Computed values

Q: What does RPBE//rev-vdW-DF2 give for CH4* → CH3* + H* on Ru(0001) already carrying 13.8 × 10¹⁴ CH/cm² (A = 1.02 nm²)?
A: The forward barrier Ea,fwd, referenced to the adsorbed reactant is 2.49 eV, the Ea of the reverse step, with the products adsorbed apart as the reference is 0.13 eV, the transition-state energy relative to the gas-phase reactant is 2.58 eV and the TS energy shift, covered minus clean surface, gas-referenced is 1.50 eV.

Task: estimate the DFT-PBEsol result for the band of the rock of CH2 bonded to C and N (mixed with the rock of CH3 bonded to C; rock of CH3 bonded to N; the higher in wavenumber of 2 such; one mode per cell) at the reacting site after the step O-H* + Hf(NEtMe)4 → O-Hf(NEtMe)3* + HNEtMe on silicon (100)-(2×1) surface with one OH group and one hydrogen atom per dimer and the groups lined up on one side of the row (simulation cell of 1.2 nm²) (remark: not checked against measurements; the product may have lower forms; rough, from few k-points).
Answer: absolute IR intensity A per cell (E ∥ surface, both directions summed) 32 km/mol

Q: What does HSE06 (relaxed in HSE06) give for N on O's site in amorphous In-Ga-Zn oxide (In:Ga:Zn = 2:1:3) (at an O site originally bonded to Ga at 1.87 Å, Zn at 1.97 Å, Zn at 2.02 Å, Zn at 2.20 Å) (remark: a learned potential made the glass; not checked against measurements, and a related check on crystals missed; one site in one model)?
A: The effective two-electron correlation energy (U_eff) is -0.04 eV.

Q: What does hybrid DFT (HSE06) give for germanium dangling bond with two Ge neighbors and one O neighbor, near the interface between Ge(001) and Al2O3 (0.3 Å into the Ge from interface 2, the lower (001) face of Ge against Al2O3, total charge 0, reaction: Ge• + H2 → Ge-H + H) (remark: one path at one site in one model; the released atom ends up bonded, not free; an end point may not be fully relaxed; more than one step, with one saddle converged; not checked against measurements)?
A: The transition-state energy relative to the isolated neutral dangling bond and gas-phase H2 is 1.31 eV.

Q: What does r2SCAN+rVV10 give for the removal of one surface atom as SiH4(g) on rearranged form of bare C54-TiSi2(001), after adsorbing 11.5 H per nm² (1.57 nm² cell) (remark: not checked against measurements; a rebuilt layer, which a real surface needn't reach; an upper bound)?
A: The removal energy at the easiest site found, with any ligands taken from the surface is 1.62 eV.

Task: estimate the DFT (r2SCAN) result for a freestanding [100]-oriented nanowire, 0.62 nm in diameter, of niobium arsenide [I4_1md, tetragonal] (6 atoms/cell, cell formula Nb3As3).
Answer: fractional coordination loss 1 − ⟨Z⟩/Z_bulk of the ideal cut (neighbors within 3.16 Å) 33 % and fraction of atoms with CN < CN_bulk in the ideal bulk-truncated structure 100 %

Task: estimate the PBE0-D3(BJ) result for the gas-phase reaction Al(C2H5)2Cl → Al(C2H5)2 + Cl (remark: not checked against measurements).
Answer: reaction enthalpy at 298 K 499.8 kJ mol⁻¹ and ΔrS(298 K, 1 bar) 131 J/(mol K)

Task: estimate the RPBE ΔSCF on r2SCAN+rVV10 geometries result for an N atom (bonded to O, and to 3 Cu of the surface) of intact adsorbed NO on bare Cu(111) (coverage 1.14 per nm²) (remark: not checked against measurements).
Answer: N 1s BE shift from N with 3 bonded H neighbors in NH3 vapor (WF of the adsorbate-free surface added) -1.64 eV

Q: What does PBE0-D3(BJ)//ωB97X-D3(BJ) give for the product complex of the gas-phase ligand exchange MoF5 + Si2H6 → MoHF4 + SiH3SiH2F (doublet) (remark: not checked against measurements)?
A: The enthalpy change from the free reactants at 298 K is -49.7 kJ mol⁻¹.

Q: What does PBE0-D3(BJ) give for gaseous MoHCl4?
A: The Mo-L bond length (L bound through H) is 1.648 angstrom, the shortest Mo–Cl bond distance between the central atom and a ligand is 2.219 angstrom, the d_max(Mo-Cl), center to ligand is 2.266 angstrom, the q_IAO of the central Mo is 1.09 e and the atoms-in-molecules (AIM) charge of the central Mo atom is 1.91 e.

Task: estimate the DFT (r2SCAN) result for interstitial H in amorphous In-Ga-Zn oxide (In:Ga:Zn = 2:1:1) (charge -1, with H bonded to Zn at 1.61 Å, Zn at 1.73 Å, and 2.55 Å from the nearest O) (remark: a learned potential made the glass; this method's wavenumbers just missed their lab check).
Answer: top harmonic frequency among the H vibrations 1663 1/cm and Bader charge on H -0.44 e

Q: What does ωB97M-V//ωB97X-D3(BJ) give for the gas-phase oxidative-addition pathway from Fe(CO)4 + H2 to FeH2(CO)4 (remark: this method missed its lab check on transition metals' reaction enthalpies)?
A: The enthalpy of reaction at 298 K is -89.1 kJ mol⁻¹, the ΔGr at 1 bar and 100 °C is -34.3 kJ mol⁻¹, the ΔGr at 1 bar and 200 °C is -19.5 kJ mol⁻¹, the ΔGr at 1 bar and 300 °C is -4.5 kJ mol⁻¹ and the ΔGr at 1 bar and 400 °C is 10.6 kJ mol⁻¹.

Q: What does transition-state theory on ωB97M-V//r2SCAN+rVV10 give for the reaction N-H* + Ru(tmm)(CO)3 → N-Ru(CO)3(tmm·H)* (Ru(tmm)(CO)3 = tricarbonyl(trimethylenemethane)ruthenium) on non-crystalline Si3N4 with 4.3 surface NH2 and 4.3 surface NH per square nanometer (cell footprint 1.16 nm², gas pressure set to 10 Pa) (remark: r2SCAN+rVV10 missed its lab check on sticking probabilities; its edge-sharing tetrahedra may be unusually reactive; one patch of a glass that a learned potential made; the reference surface relaxed to a lower form; the saddle may be that of another motion; the slab has a lower form; with estimated vibrations)?
A: The log10(k_rev/s⁻¹) at 250 °C is 3.5.

Q: What does rev-vdW-DF2//r2SCAN+rVV10 give for atomic H adsorbed on GaN(0001), with OH on three in four of the top Ga atoms and H2O on the rest (coverage 0.95 per nm²) (remark: not checked against measurements; a self-trapped state could be lower; the gap nearly closes, so it's sensitive to the cell and method; distant slab atoms move, so it may depend on the cell's size; the slab has an unscreened polarization field; the surface is metastable, as it has a lower form)?
A: The adsorption energy E_ads (negative = exothermic) is -1.83 eV and the adsorption energy relative to ½ H2 is 0.60 eV.

Q: What does ωB97M-V/SMD//B3LYP-D4 with 12 explicit outer waters and a learned potential's vibrations give for the aqueous conversion of [Ru(C3H3O4)(H2O)4]²⁺ (octahedral, doublet, ligand bound by 2 carboxyl O, protonated at carboxyl O) to [Ru(C3H3O4)(H2O)5]²⁺ (octahedral, doublet, ligand bound by 1 carboxyl O, protonated at carboxyl O) (balanced by liquid water; ligand, in any protonation state: malonate) (remark: not checked against measurements; unsure by about 10 kJ/mol)?
A: The standard free energy change ΔG° at 25 °C is 2.0 kJ mol⁻¹.

Q: What does r2SCAN-D4/SMD//B3LYP-D4 give for the cleavage of the Si–N bond of the silicon nitride cluster model Si(OH)3-N(SiH3)2 by H3PO4 in aqueous solution (microsolvated by 3 extra waters, 1 mol/L etchant, associative route) (remark: this method missed its lab check; ωB97M-V's Si-N barriers are far below those from measured etch rates)?
A: The free energy of activation ΔG_act (25 °C, max. rise from reactants or any prior minimum) is 68.4 kJ mol⁻¹ and the log10 of the reaction rate per bond in 1/s from the Eyring equation at 25 °C with 1 M etchant is 0.8.